Computed values

Crystal; Space group; Case; Functional; Remark; Spin density integrated over the atom's Voronoi cell [electrons]
diamond cubic Si; Fd-3m; interstitial Au, charge 0, spin 1/2, about Td symmetry, nucleus: Si with 4 Si at 2.34 to 2.44 Å and 1 Au at 2.49 Å, 2.49 Å from the atom with the most spin, mean of 4 alike; r2SCAN on HSE06 geometries; "this charge is never the stable one; probably depends on the cell's size"; 0.022
4H-SiC; -; Al_Si-C_i complex, 4H polytype, charge 0, spin 1/2, on the quasi-cubic site of Si, about Cs symmetry, nucleus: Si with 5 C at 1.84 to 1.98 Å, 1.98 Å from the atom with the most spin; PBEsol on HSE06 geometries; -; 0.051